Computed values

[r2SCAN+SOC] La2YFe3Si6 (C2/m, monoclinic), sheared by +3.38% between the [100] and [010] axes: density of states within about 0.4 eV of the Fermi level = 0.700 states/eV per atom, energy relative to the unstrained cell = 4.032 meV/atom, shear stress = 2.223 GPa
[DFT (r2SCAN)] Hf2W3Mn (R-3m), on the lattice of Hf2Cr3Mn (remark: without LO-TO splitting): highest zone-center phonon = 412 cm-1
[MACE-MPA-0 (machine-learned potential)] Lu2PdAg (P4/mmm), +1.5% uniaxial strain along [110] (remark: without LO-TO splitting): highest zone-center phonon = 93 cm-1
[hybrid DFT (HSE06)] YTlSe2 (R-3m, rhombohedral): calculated band gap = 1.8 eV
[DFT-PBEsol] ZrTiZn (P4/nmm): elastic constant C33 = 140.6 GPa, elastic constant C44 = 68.27 GPa, Drude plasma energy (mean over directions) = 3.761 eV, Drude plasma energy (in the basal plane) = 4.231 eV, Drude plasma energy (along c) = 2.575 eV, resistivity times mean free path, ρλ (mean over directions) = 10.78 10⁻¹⁶ Ω m²
[DFT (r2SCAN)] Gd2In (P6_3/mmc, hexagonal): density of states within about 0.4 eV of the Fermi level = 0.907 states/eV per atom, spin polarisation near the Fermi level = 34.24 %, largest spin moment on one atom = 7.096 μB
[MS-B86bl] Ba2LaS3 (P-3m1, trigonal): formation energy = -2.1 eV/atom
[DFT (r2SCAN)] Pd5Sn7 (I4mm): density of states within about 0.4 eV of the Fermi level = 0.357 states/eV per atom
[r2SCAN+D3(BJ)-ATM] WNbSiN (Pmm2, orthorhombic): formation energy = -0.3 eV/atom
[DFT-PBEsol] alpha-TiCr2, ε = +1% along [111], all other strain components zero: lowest optical phonon at the zone centre (negative if imaginary) = 230.8 cm⁻¹
[DFT (r2SCAN)] CuAu-ordered InGaSb2 (P-4m2): lowest optical phonon at the zone centre (negative if imaginary) = 48.17 cm⁻¹, mean lattice thermal conductivity at 300 K = 15.25 W/(m K), lattice thermal conductivity across the c axis at 300 K = 15.68 W/(m K), lattice thermal conductivity along the c axis at 300 K = 14.40 W/(m K), mean lattice thermal conductivity at 300 K with a single isotope of each element = 15.42 W/(m K) [experiment: Ga0.5In0.5Sb (alloy, F-43m): thermal conductivity = 0.053 W/(cm K) (polycrystal, 300 K)]
[PBEsol+SOC] ScFeAu4 (P4/mmm): magnetic moment = 0.5 μB/atom